Simulation summary

Compound & Space group & Functional & Result \\
\hline
TmAlCO & P63mc & r2SCAN meta-GGA & minimum Al–O interatomic distance 1.80 Å; minimum Al–C interatomic distance 2.09 Å; minimum Tm–O interatomic distance 2.24 Å \\
Ir3FeY2P4 & #115 & r2SCAN meta-GGA & minimum Ir–P interatomic distance 2.33 Å; minimum Fe–P interatomic distance 2.40 Å; minimum Y–P interatomic distance 3.05 Å \\
SnCrS2 & #11 & r2SCAN+rVV10 & minimum Cr–S interatomic distance 2.37 Å; minimum Sn–S interatomic distance 2.72 Å \\
Rh4ZnAl3 & Pmmm & r2SCAN meta-GGA & minimum Rh–Al interatomic distance 2.54 Å; minimum Rh–Zn interatomic distance 2.58 Å \\
MgSc6Y & #187 & r2SCAN meta-GGA & shortest Sc–Sc bond length 3.30 Å; minimum Sc–Mg interatomic distance 3.31 Å; minimum Y–Sc interatomic distance 3.32 Å \\
PaCeBa2S6 & #14 & r2SCAN+rVV10 & minimum Pa–S interatomic distance 2.63 Å; minimum Ce–S interatomic distance 2.80 Å; minimum Ba–S interatomic distance 3.14 Å \\
Mo3KCs2F12 & #166 & r2SCAN+U & minimum Mo–F interatomic distance 2.02 Å; minimum K–F interatomic distance 2.70 Å; minimum Cs–F interatomic distance 2.94 Å \\
Pt3RhMg2Si4 & #115 & r2SCAN meta-GGA & minimum Pt–Si interatomic distance 2.36 Å; minimum Rh–Si interatomic distance 2.41 Å; minimum Mg–Si interatomic distance 3.00 Å \\
Mg4TiRh5 & P4/mmm & r2SCAN meta-GGA & minimum Ti–Rh interatomic distance 2.62 Å; minimum Mg–Rh interatomic distance 2.64 Å \\
In3Cu2Ca3 & #12 & r2SCAN meta-GGA & shortest Cu–Cu bond length 2.60 Å; minimum Cu–In interatomic distance 2.63 Å; minimum Ca–Cu interatomic distance 2.80 Å; minimum Ca–In interatomic distance 3.24 Å \\
Al4MnY & #51 & r2SCAN meta-GGA & minimum Mn–Al interatomic distance 2.36 Å; minimum Y–Mn interatomic distance 2.92 Å \\
In5Bi3S12 & #12 & r2SCAN meta-GGA & minimum In–S interatomic distance 2.52 Å; minimum Bi–S interatomic distance 2.63 Å \\
Tl2MnSiPo4 & #121 & r2SCAN+rVV10 & minimum Si–Po interatomic distance 2.65 Å; minimum Mn–Po interatomic distance 2.84 Å; shortest Tl–Tl bond length 3.51 Å \\
Li8OsO6 & P-1 & r2SCAN meta-GGA & minimum Li–O interatomic distance 1.85 Å; minimum Os–O interatomic distance 2.00 Å \\
Fe3YBa4O12 & #2 & r2SCAN+U & minimum Fe–O interatomic distance 1.80 Å; minimum Y–O interatomic distance 2.19 Å; minimum Ba–O interatomic distance 2.71 Å \\
Ti3Ru4Ga & Pmmm & r2SCAN meta-GGA & minimum Ti–Ru interatomic distance 2.59 Å; minimum Ru–Ga interatomic distance 2.63 Å \\